Computed values

[r²SCAN] Hf3SiO (Cmcm), at 3 GPa: density of states within about 0.2 eV of the Fermi level = 0.261 states/eV per atom
[rev-vdW-DF2] I4NbZn (C2/m), constrained to the NbCdI4 lattice: density of states within about 0.2 eV of the Fermi level = 0.711 states/eV per atom
[r2SCAN+SOC] La2Ni2SnSiAs2 (P4mm), -0.5% biaxial strain in the (001) plane: density of states within about 0.2 eV of the Fermi level = 0.561 states/eV per atom
[r²SCAN] Al2OSc4 (I4/mmm) (remark: doubtful: the average over energy may be far from the value at the Fermi level itself, and can even change the other way): density of states within about 0.2 eV of the Fermi level = 0.374 states/eV per atom
[r2SCAN+SOC] BaHg4La2 (Immm), constrained to the BaSr2Hg4 lattice: density of states within about 0.2 eV of the Fermi level = 1.026 states/eV per atom
[LDA] Cu5Ir (R32), -0.75% (10-10) biaxial strain: density of states within about 0.2 eV of the Fermi level = 0.454 states/eV per atom
[r2SCAN+SOC] Pd7Sn3 (C2/m), +3% biaxial strain in the (001) plane, other dimensions held: density of states within about 0.2 eV of the Fermi level = 0.415 states/eV per atom
[HSE06] As2LaMgNi2 (P-3m1): density of states within about 0.2 eV of the Fermi level = 0.279 states/eV per atom